Computed values

Calculations on Pt3Se4 in C2/m with PBEsol yield a formation energy from the elements of -0.21 eV atom⁻¹.

With PBEsol, we obtain for AlC2OTi4 in P-6m2 a formation energy from the elements of -1.34 eV atom⁻¹.

With PBEsol, we obtain for Ca2Bi2S7 in Imma a formation energy from the elements of -0.73 eV atom⁻¹.

Calculations on As2SbSc4Se in P2/m with PBEsol yield a formation energy from the elements of -1.40 eV atom⁻¹.

Calculations on FeIr4Si2 in R-3m with LDA yield a formation energy from the elements of -0.37 eV atom⁻¹.

Calculations on Mn3Ta2V in P6_3/mmc with MACE-MPA-0 (machine-learned potential) yield a formation energy from the elements of -0.31 eV atom⁻¹.

With WC, we obtain for CdSe3SnZn in P3m1 (remark: doubtful: it includes the strain energy of another functional's geometry) a formation energy from the elements of -0.44 eV atom⁻¹.

With optB88-vdW, we obtain for AlCdCuO3 in Cm (remark: doubtful: it includes the strain energy of another functional's geometry) a formation energy from the elements of -1.91 eV atom⁻¹.

Calculations on Y2NiCd in P21/m with r2SCAN yield a formation energy from the elements of -0.32 eV atom⁻¹.

Calculations on FeMn2Pt3 in P3m1 with MACE-MPA-0 (machine-learned potential) (remark: not the ground state) yield a formation energy from the elements of -0.13 eV atom⁻¹.

With PBEsol, we obtain for Mn2FeGa in P4/mmm a formation energy from the elements of -0.05 eV atom⁻¹.

Calculations on Ag2BiIn3 in Fmm2 with PET-OMat-S (machine-learned potential) yield a formation energy from the elements of -0.01 eV atom⁻¹.

With PBEsol, we obtain for CaI2O2Sr2 in C2/m a formation energy from the elements of -2.46 eV atom⁻¹.

Calculations on Ag9Cu3Sn4 in Pm with PBEsol yield a formation energy from the elements of -0.01 eV atom⁻¹.

Calculations on Ba2MgS3 in P-3m1 with SevenNet-0 (machine-learned potential) yield a formation energy from the elements of -1.78 eV atom⁻¹.

With r2SCAN, we obtain for SbZn2Zr in I-4m2 a formation energy from the elements of -0.35 eV atom⁻¹.

With RPA@r2SCAN, we obtain for TiWRu3Al3 in Pmm2 a formation energy from the elements of -0.28 eV atom⁻¹.

Calculations on NSc3 in R-3c with mBEEF (remark: doubtful: it includes the strain energy of another functional's geometry) yield a formation energy from the elements of -0.90 eV atom⁻¹.

With LDA, we obtain for Cl3CsNa2 in P-3m1 a formation energy from the elements of -2.00 eV atom⁻¹.

Calculations on Sc2Sn3N4 in P-3m1 with vdW-DF3-opt1 yield a formation energy from the elements of -0.76 eV atom⁻¹.

Calculations on CuInO6Si2 in R3 with TM (remark: doubtful: it includes the strain energy of another functional's geometry) yield a formation energy from the elements of -2.08 eV atom⁻¹.

With vdW-DF-cx, we obtain for Co7Sn in Fm-3m (remark: doubtful: it includes the strain energy of another functional's geometry) a formation energy from the elements of 0.12 eV atom⁻¹.

Calculations on InPTeZn in R3m with HSE06 yield a formation energy from the elements of -0.46 eV atom⁻¹.

With r2SCAN+rVV10, we obtain for Nb3Ru5Cu4 in Pmmm a formation energy from the elements of -0.11 eV atom⁻¹.